Calculated properties

* monoclinic HfO2, B in an interstitial position, total magnetic moment 0 μB for q = +1 and 1 μB for q = 0: HSE06 hybrid DFT (remark: one charge is never the lowest (negative U); the host also self-traps holes; such values missed their lab check) emission FWHM at 0 K for hole capture in charge state 0 0.63 eV